Computed values

rhombohedral dibismuth triselenide in R-3m, germanium replacing selenium, 6c Wyckoff site, 3 Bi neighbors, mean distance 2.85 Å
functional: HSE06
remark: this charge state isn't settled
closest germanium–selenium distance, charge state +4: 2.44 Å
Ge displacement from the ideal lattice site, charge state +4: 2.05 Å
closest germanium–selenium distance, charge state 0: 2.53 Å
Ge displacement from the ideal lattice site, charge state 0: 0.52 Å
closest germanium–bismuth distance, charge state -2: 2.83 Å
Ge displacement from the ideal lattice site, charge state -2: 0.45 Å